| Crystal | Symmetry | System | Theory | Remark | Result |
|---|---|---|---|---|---|
| clean Si(001)-2×1, with its top layer of Ge | - | reaction S (adatom) + Ge (top layer) → S (top layer) + Ge (adatom) (incorporation of an adatom), 2.36 nm² cell | r2SCAN+rVV10 | not checked against measurements | incorporation energy (negative if favourable) -0.41 eV |
| clean W(110) | - | reaction Zr(NMe2)4 → Zr(NMe2)3* + NMe2* (Zr(NMe2)4 = tetrakis(dimethylamido)zirconium) at a full inhibitor layer of bis(dimethylamino)dimethylsilane (bound by SiMe2(NMe2)2 → SiC4H12N* + C2H6N*; 1.3 per nm²), 1.48 nm² cell, gas at 10 Pa | transition-state theory on rev-vdW-DF2//r2SCAN+rVV10 | not checked against measurements; a product has no bond to the surface, and might desorb; includes a rearrangement of the surface; the inhibitors move aside, over an unknown barrier; with estimated vibrations | log10 of the net rate per site in s⁻¹, ignoring competing reactions (150 °C) -22.8; log10 of the net rate per site in s⁻¹, ignoring competing reactions (250 °C) -19.7; log10 of the net rate per site in s⁻¹, ignoring competing reactions (350 °C) -17.6 |
| Si2ON2 | Cmc21 | Ga on Si's site | r2SCAN with HSE06 band edges + a polaron self-interaction correction | such peaks were too low in GaN; this method missed its lab check on levels | emission peak if radiative (electron capture at charge 0) 4.21 eV |
| gas-phase F⁺ formation via e⁻ + CF3CF=CHF → F⁺ + CF3CFCH + 2e⁻ | - | parent molecule: (Z)-1,2,3,3,3-pentafluoropropene | ωB97M-V//ωB97X-D3(BJ) | - | thermochemical threshold energy at 0 K 22.70 eV |
| α-quartz silica | - | P_i center | G0W0 from r2SCAN + r2SCAN relaxation energies | a lower state may be missing; the host's gap may be too narrow; not converged with the cell's size; not checked against measurements | transition level above valence band (+1/0) 4.48 eV; transition level above valence band (0/-1) 6.38 eV |
| amorphous Ga-Zn-O with Ga:Zn = 5:1 | - | Ga atom (neighbours O at 1.91, 1.95, 2.03 and 2.16 Å; nearest metal Ga at 2.86 Å; 2.02 Å from the defect) with the most spin in its sphere at an O vacancy (charge +1; the missing O was bonded to 2 Ga and 2 Zn; nearest metals Ga at 2.0 Å, Ga at 2.1 Å, Zn at 2.5 Å, Zn at 2.7 Å and Ga at 3.1 Å) | DFT (r2SCAN) | a learned potential made the glass; this form is never the stable one in HSE06 | net s spin on the atom (in its PAW sphere) 0.193 electrons; net p spin on the atom (in its PAW sphere) 0.081 electrons; net d spin on the atom (in its PAW sphere) -0.004 electrons |
| gas-phase reaction PtF6 → PtF5 + F | - | - | a collision-limit estimate on ωB97M(2)//PBE0-D3(BJ) with Lindemann falloff | not checked against measurements; spin-orbit coupling is treated only roughly | log10 of an upper bound on the rate constant in s⁻¹ (300 °C, in 100 Pa of N2) -1.3 |
| AlPd(201) surface | P213 | outer planes as cut: Pd/Al/Al/Al at depths of 0.0/0.2/0.5/0.9 Å | r2SCAN+rVV10//rev-vdW-DF2 | not checked against measurements | work function 4.17 eV |
| GaN:Si (P6₃mc) with [Si] = 6.1×10²⁰ cm⁻³ (1.39% of Ga sites) | - | periodic array of neutral dopants, at the undoped r2SCAN lattice | DFT (r2SCAN) | the same calculation in HSE06 missed its lab check | change from spin-orbit coupling in the optical effective mass (undoped host with as many electrons in rigid bands) 0.0 % |
| isolated neutral Li–Ga diatomic system | - | lowest electronic state found, classical scattering by the repulsive part of the potential, by centre-of-mass energy | scalar-relativistic CCSD(T) | not checked against measurements | momentum-transfer cross section (at 100 eV) 1.63 Å²; momentum-transfer cross section (at 300 eV) 0.823 Å²; momentum-transfer cross section (at 1000 eV) 0.324 Å²; momentum-transfer cross section (at 3000 eV) 0.124 Å² |
| 4H-SiC | P63mc | vanadium (V, which isn't a vacancy) on Si's site, on the quasi-cubic site of Si, net spin 0 μB at charge +1 and 1 μB at charge 0 | DD-r2SCAN + one-dimensional multiphonon theory with HSE06 coupling | such values missed their lab check badly, and real capture can be far faster | direct multiphonon capture cross-section at 300 K (hole capture at charge 0) 2.1e-19 cm² |
| C2H4(ads) on Ru(0001) | - | - | RPBE//rev-vdW-DF2 | the same calculation in rev-vdW-DF2 missed its lab check | adsorption energy (negative if bound) -0.53 eV; formation energy (against CH4(g) and H2(g)) 1.89 eV |
| single Cr atom on freestanding GaS monolayer with one S vacancy in the top S layer | - | where it lands from above | r2SCAN+rVV10 | - | Bader charge of Cr 0.71 e; Hirshfeld moment of Cr 4.02 μB; net spin moment 4 μB; shortest Cr-Ga distance 2.49 Å; shortest Cr-S distance 2.57 Å |
| LuAu2 | I4/mmm | r2SCAN structure | LAK | - | ballistic conductance per area (across the (001) plane) 0.511 ×10¹⁵ S/m²; ballistic conductance per area (across the (100) plane) 0.447 ×10¹⁵ S/m²; ballistic conductance per area (across the (110) plane) 0.476 ×10¹⁵ S/m²; ballistic conductance per area (across the (101) plane) 0.477 ×10¹⁵ S/m²; ballistic conductance per area (across the (111) plane) 0.478 ×10¹⁵ S/m² |
| Cu2O(100) with bridging OH at an areal density of 5.6/nm², standing in for copper's native oxide | - | reaction CoCp2 → C10H9Co* + H* (by C-H scission; CoCp2 = bis(cyclopentadienyl)cobalt), 1.43 nm² cell | r2SCAN+rVV10 | - | Bader charge of the reacting Cu atom at the transition state 0.54 e; Bader charge of the reacting O atom at the transition state -1.17 e; Bader charge of the reacting C atom at the transition state -0.37 e; Bader charge of the reacting H atom at the transition state 0.36 e |
| gaseous SiHFI | - | name: fluoroiodosilyl radical | ωB97X-D3(BJ) | - | Hirshfeld spin population on the F atom 0.06; Hirshfeld spin population on the I atom 0.15 |
| Cu adatom at a close-packed step on Cu(100) with Si at alternate step-edge sites | - | - | RPBE | the same calculation in r2SCAN+rVV10 missed its lab check on barriers; the added element's arrangement is assumed | hopping barrier on the upper terrace 0.520 eV; hopping barrier along the step's foot 0.373 eV; barrier for descending the step by a hop, from its upper edge 0.448 eV; Ehrlich-Schwoebel barrier by a hop (descent saddle less terrace saddle) -0.111 eV; barrier for descending the step by exchange, from its upper edge 0.488 eV; Ehrlich-Schwoebel barrier by exchange (descent saddle less terrace saddle) -0.071 eV |
| F_O in amorphous In-Ga-Zn-O (In:Ga:Zn = 1:1:4) | - | at an O site originally bonded to Ga at 1.82 Å, Zn at 1.90 Å, Zn at 1.94 Å | DD-PBE0 | a learned potential made the glass; not checked against measurements; one site in one model | transition level below conduction band (+1/-1) -0.01 eV |
| S substitutional at the Se site of freestanding single-layer 1T-SnSe2 | - | - | rev-vdW-DF2 | a lower bound, as the guest's own compounds aren't counted; not checked against measurements | formation energy when neutral (Sn-rich, with S from α-S) -0.54 eV; formation energy when neutral (Se-rich, with S from α-S) -0.13 eV |
| amorphous In-Ga-O with In:Ga = 1:1 | - | Ga atom (bonded to 4 O; 3.34 Å from the defect) at interstitial H (charge -1; as a hydroxyl; nearest metals Ga at 2.6 Å, In at 2.6 Å, In at 2.6 Å, In at 2.7 Å and In at 3.2 Å) | DFT (r2SCAN) | such values missed their lab check; a learned potential made the glass; it may ionize in a larger cell; metals trap two of the electrons, and in HSE06 such forms are almost never as stable as charge +1 | quadrupole coupling C_Q of ⁷¹Ga -20.6 MHz; field-gradient asymmetry η 0.49 |
| ferroelectric LiTaO3 | R3c | interstitial Si, with the pure elements as reservoirs | hybrid DFT (HSE06) | a lower state may be missing; the guest may have taken a host atom's site; not checked against measurements | formation energy with Fermi level in mid gap -3.80 eV; most stable charge with Fermi level in mid gap 4 e; formation energy with Fermi level at valence band top (charge +4) -14.78 eV |
| amorphous Si3N4, surface groups: 4.3 NH2/nm² + 4.3 NH/nm² | - | reaction [C5H7O2]* + Ru(chd)(CO)3 → [C5H7O2]Ru(chd)(CO)2* + CO (Ru(chd)(CO)3 = tricarbonyl(1,3-cyclohexadiene)ruthenium) at a full inhibitor layer of acetylacetone (enol) (bound by Hacac + NH2* → C5H7O2* + NH3; 3.4 per nm²), less one molecule per cell,, 1.16 nm² cell, gas at 10 Pa | transition-state theory on r2SCAN+rVV10 | not checked against measurements; a lower path may exist; from a constrained structure, not a true saddle; its edge-sharing tetrahedra may be unusually reactive; one patch of a glass that a learned potential made; the separated products may be too high; the slab has a lower form; with estimated vibrations | log10 of the net rate per site in s⁻¹, ignoring competing reactions (150 °C) -14.5; log10 of the net rate per site in s⁻¹, ignoring competing reactions (250 °C) -11.9; log10 of the net rate per site in s⁻¹, ignoring competing reactions (350 °C) -10.1 |
| isolated neutral Cs–Lu diatomic system | - | lowest electronic state found, spin-unrestricted | scalar-relativistic r2SCAN | - | expectation value of S² (0.4 Å apart) 2.01; expectation value of S² (0.45 Å apart) 1.00; expectation value of S² (0.5 Å apart) 1.00; expectation value of S² (0.6 Å apart) 2.00; expectation value of S² (0.7 Å apart) 0.00; expectation value of S² (0.8 Å apart) 0.00 |
| aqueous-phase scission of the silicon–oxygen bond in Si(OH)3-OSiH3 (a molecular model for SiO2) by the F⁻ ion | - | 3 further explicit waters, etchant at 1 mol/L, associative path | ωB97M-V/C-PCM//B3LYP-D4 | this method missed its lab check; the change with temperature is unreliable | log10 of the Eyring rate per bond in s⁻¹ (80 °C, 1 mol/L of etchant) 3.3 |
| isolated neutral Te–I diatomic system | - | lowest electronic state found, the interaction energy over the bare nuclei's repulsion | scalar-relativistic r2SCAN | not checked against measurements | screening function (0.35 Å apart) 0.0874; screening function (0.4 Å apart) 0.0702; screening function (0.45 Å apart) 0.0569; screening function (0.5 Å apart) 0.0467; screening function (0.6 Å apart) 0.0315; screening function (0.7 Å apart) 0.0219 |
| paired La_Hf and V_O at the 180° DW on (100) in o-HfO2 (Pca2_1) | - | with the tetragonal pattern kept and the polar layers in register, charge +1, defect at (0, 0, 0) and (0.25, -0.25, 0.25) of the non-polar parent's cell, 3-fold O site, one defect per 51 Å² of wall, wall moving with oxygen staying in its cation tetrahedron | r2SCAN+rVV10 | not checked against measurements; depends on the cell's width | barrier for the same area of wall without the defect 0.308 eV |
| isolated neutral Mo–Cs diatomic system | - | lowest electronic state found, spin-unrestricted | scalar-relativistic LDA | unlike r2SCAN's | net number of unpaired spins (1.3 Å apart) 1; net number of unpaired spins (2.2 Å apart) 3 |
| layer of adsorbed C atoms on Si-terminated ZrSi2(021) (c < a < b setting) | - | 0.92 nm² cell | RPBE//rev-vdW-DF2 | not checked against measurements; the surface itself rearranges; lies above a mixture of thinner and denser layers in rev-vdW-DF2 | mean formation energy per adsorbate (6.6 per nm², against CH4(g) and H2(g)) 2.24 eV |
| a single Mo adatom on two layers of pseudomorphic Cu on Ir(111) | - | - | DFT (PBEsol) | the same calculation in r2SCAN+rVV10 missed its lab check on metal adatoms; the adatom is metastable, as it's lower once it enters or rearranges the surface; functionals disagree on its spin; the added element's arrangement is assumed | adsorption energy from the free atom (negative if bound) -3.261 eV |
| monoclinic hafnium oxide | P21/c | H_i center, in its lowest form at each charge | hybrid DFT (HSE06) | not checked against measurements | relaxation volume (charge -1, Fermi level at the valence band top) 3.0 Å³; relaxation volume (charge -1, Fermi level at the conduction band bottom) 3.0 Å³; slope of the formation energy with tensile biaxial strain in the (001) plane (charge -1, Fermi level at the valence band top) -98 meV/%; slope of the formation energy with tensile strain under uniaxial stress along [100] (charge -1, Fermi level at the valence band top) -83 meV/% |
| clean Co(0001) | - | reaction HfCp(OMe)3 → Hf(OMe)3* + C5H5* (HfCp(OMe)3 = (cyclopentadienyl)trimethoxohafnium), 0.84 nm² cell | RPBE//r2SCAN+rVV10 | not checked against measurements | reaction energy (from the separated reactants to the adsorbed products, with the surface annealed) 0.01 eV |
| aqueous [CeF2(H2O)6]⁺ | - | dodecahedral, doublet | B3LYP-D4/C-PCM with no outer waters | - | O-H bond length of the most positive H 0.970 Å; zero-point energy 373.2 kJ/mol; coordination number of Ce 8 |